DFT results

When random vacancies on the Si sublattice of palladium silicide (#189) (3.2 defects per 100 lattice sites, i.e. 10% of the Si sublattice) is calculated with PBEsol (remark: many defects may have changed form on relaxing), the typical Si–Si nearest-neighbor distance is 3.48 Å, the typical nearest-neighbor distance from Si to Pd is 2.39 Å and the typical Pd–Pd nearest-neighbor distance is 2.77 Å. We ran LAK ΔSCF on r²SCAN geometries on an O atom (neighbours Ga at 1.80 Å (which has 4 O), In at 2.04 Å (5 O), In at 2.29 Å (6 O); 2.56 Å from the defect) at an O vacancy holding one H (charge -1; as H on metal; the missing O was bonded to 3 In; nearest metals In at 1.7 Å, In at 2.1 Å, In at 2.3 Å, Ga at 3.0 Å and Zn at 3.1 Å) in a-In–Ga–Zn–O with cation ratio In:Ga:Zn = 4:2:3 (remark: not checked against measurements; a learned potential made the glass; it may ionize in a larger cell; metals trap two of the electrons, and in HSE06 such forms are almost never as stable as charge +1; without the cell's charged background, about 0.2 eV higher per unit of positive charge) and found that its O 1s XPS binding energy shift vs. the mean over O atoms in the defect-free film is -0.25 eV. We ran rev-vdW-DF2 on Ta₅B₆ (#65) and found that its closest B–B separation is 1.796 Å, its shortest boron-tantalum distance is 2.366 Å and its closest Ta–Ta separation is 2.908 Å. We ran r2SCAN on an O atom (bonded to 1 In and 3 Zn; 2.56 Å from the defect) at an O vacancy holding one H (charge +1; as H on metal; the missing O was bonded to 1 In and 3 Zn; nearest metals In at 1.9 Å, Zn at 2.0 Å, Zn at 2.0 Å, Zn at 2.3 Å and Zn at 3.4 Å) in amorphous indium zinc oxide with an atomic In:Zn ratio of 1:3 (remark: not checked against measurements; a learned potential made the glass; includes a lasting rearrangement of the glass; without the cell's charged background, about 0.2 eV higher per unit of positive charge; with the core hole its sign may differ) and found that its initial-state chemical shift of the O 1s binding energy from its mean in the defect-free film is 0.07 eV and its initial-state ΔBE(O 1s) vs. the same atom without the defect is 0.18 eV. We ran r²SCAN+rVV10//rev-vdW-DF2 on CH2C adsorbed on Ru(10-11) (remark: the same calculation in rev-vdW-DF2 missed its lab check) and found that its formation energy (reference species: CH₄(g), H₂(g)) is 1.26 eV. When a single Al adatom on Al(111) with Si in a quarter of its top layer is calculated with transition-state theory on PBEsol with r²SCAN+rVV10's prefactor (remark: not checked against measurements; the added element's arrangement is assumed; the prefactor is assumed, and may be tenfold off), the per-path rate constant for adatom exchange with a surface atom at 25 °C is 3500 s⁻¹, the per-path rate constant for adatom exchange with a surface atom at 100 °C is 220000 s⁻¹, the per-path rate constant for adatom exchange with a surface atom at 250 °C is 2.6e+07 s⁻¹ and the per-path rate constant for adatom exchange with a surface atom at 400 °C is 3.6e+08 s⁻¹. When the gas-phase dissociative ionization e⁻ + GeCpCl3 → GeCpCl2⁺ + Cl + 2 e⁻ is calculated with r²SCAN-D4//ωB97X-D3(BJ) (remark: not checked against measurements), the thermochemical threshold at 0 K is 10.92 eV. We ran B2GP-PLYP-D3(BJ)//ωB97X-D3(BJ) on the gas-phase dissociative ionization e⁻ + SnI3 → SnI2⁺ (rearranged) + I + 2 e⁻ (remark: not checked against measurements) and found that its thermochemical threshold at 0 K is 9.68 eV.